rhombohedral Li2BiNbO6 (lithium bismuth niobium oxide) [#146]
functional: CHGNet 0.3.0 (machine-learned potential)
G_Hill: 53.28 GPa
VRH Young's modulus: 134.7 GPa
elastic stiffness coefficient c11: 159.5 GPa
elastic stiffness coefficient c12: 46.32 GPa
elastic stiffness coefficient c13: 70.54 GPa
elastic stiffness coefficient c33: 165.9 GPa

trigonal SnPtS4 (tin platinum sulfide) [#164]
functional: r2SCAN+rVV10
G_Hill: 27.23 GPa
VRH Young's modulus: 67.38 GPa
elastic stiffness coefficient c11: 169.5 GPa
elastic stiffness coefficient c12: 47.23 GPa
elastic stiffness coefficient c13: 18.05 GPa

tetragonal Mg2ZrSnO6 (magnesium zirconium tin oxide) [#123]
functional: MACE-MPA-0 (machine-learned potential)
G_Hill: 64.23 GPa
VRH Young's modulus: 170.7 GPa
elastic stiffness coefficient c11: 255.4 GPa
elastic stiffness coefficient c12: 163.3 GPa
elastic stiffness coefficient c13: 88.34 GPa
elastic stiffness coefficient c33: 305.8 GPa

orthorhombic CdHg2Se3 (cadmium mercury selenide) [#44]
functional: Stillinger-Weber (force field)
G_Hill: 22.47 GPa
VRH Young's modulus: 58.96 GPa
ν_VRH: 0.312
v_L (polycrystal): 3.328 km s⁻¹
speed of sound (shear waves, polycrystal): 1.740 km s⁻¹
Debye temperature from elastic constants: 190.9 K

LiAg3O2 [R-3m]
functional: MACE-MPA-0 (machine-learned potential)
G_Hill: 6.94 GPa
VRH Young's modulus: 20.05 GPa
elastic stiffness coefficient c11: 70.49 GPa
elastic stiffness coefficient c12: 60.26 GPa
elastic stiffness coefficient c13: 52.52 GPa
elastic stiffness coefficient c33: 72.16 GPa

cubic PbZrO3 [Pm-3m]
functional: vdW-DF
G_Hill: 76.05 GPa
VRH Young's modulus: 194.5 GPa
elastic stiffness coefficient c11: 275.0 GPa
elastic stiffness coefficient c12: 82.21 GPa
elastic stiffness coefficient c44: 64.87 GPa
observed: C11 180.3 GPa (cubic perovskite, single crystal, paraelectric phase, softened close to the antiferroelectric transition temperature, Brillouin light scattering), C44 62.6 GPa (cubic perovskite, single crystal, paraelectric phase, close to the antiferroelectric transition temperature, Brillouin light scattering)

sinoite (Si2N2O)
functional: PBEsol
G_Hill: 92.76 GPa
VRH Young's modulus: 223.3 GPa
observed: shear modulus 92 GPa (ceramic, hot-pressed), Young's modulus 220 GPa (ceramic, hot-pressed)

W6PtCo [Pm-3]
functional: PET-OMat-S (machine-learned potential)
G_Hill: 96.47 GPa
VRH Young's modulus: 259.9 GPa
elastic stiffness coefficient c11: 506.2 GPa
elastic stiffness coefficient c12: 170.9 GPa
elastic stiffness coefficient c44: 65.48 GPa